Calculated properties

ZrTi4Nb3N8 (R3m, No. 160), at 20 gigapascals
functional: r2SCAN
lattice constant a: 3.002 Å
unit-cell edge length c: 59.51 Å
D_calc: 7.223 g/cc
avg. NN distance rNN: 2.107 Å
shortest bond length from Nb to its first coordination sphere: 2.161 Å
largest Nb–ligand distance in the first coordination shell: 2.176 Å

ScYAl2O6 (P4/mmm, No. 123)
functional: SevenNet-l3i5 (machine-learned potential)
cell volume per atom: 10.0 A^3/atom

GeMoN2F4 (Amm2, No. 38)
functional: GLLB-SC
remark: doubtful
electron band mass: 4.18 mₑ

CdZnSeTe (R3m, No. 160)
functional: HSE06@PBE
theoretical energy gap: 1.39 eV

MnFe2Ni9 (Cmmm)
functional: MEAM (force field)
cell volume per atom: 11.3 A^3/atom

CeTi2Ga2Sb (P4mm)
functional: PBE
remark: doubtful
mean density of states in a window of roughly ±0.2 eV centred on EF: 1.970 states/eV per atom

SnSi4Ge11 (Pm, No. 6), biaxial ε∥ = -1%, (010) plane
functional: PBEsol
strain energy: 2.272 meV/atom
mean in-plane stress (negative in compression): -1.562 GPa

Hf2ZrTiSi4 (Pm, No. 6), (100) plane strained biaxially by +1.5%, remaining dimensions unchanged
functional: PBEsol
avg. NN distance rNN: 2.571 Å
shortest bond length from Hf to its first coordination sphere: 2.664 Å
largest Hf–ligand distance in the first coordination shell: 2.927 Å

chromium(III) oxychloride, freestanding sheet
functional: HSE06
conduction band minimum below the vacuum level: 4.23 eV

BaCa2V6O15 (P1)
functional: PBE+U
net spin moment: 0.00 μB per atom

rutile-type ZrO2 (P42/mnm)
functional: rSCAN
theoretical energy gap: 4.09 eV
experimental value: ZrO2 (phase not stated): band gap 5.8 eV

Ta2SiGe (Pmm2)
functional: PBE
cell volume per atom: 16.5 A^3/atom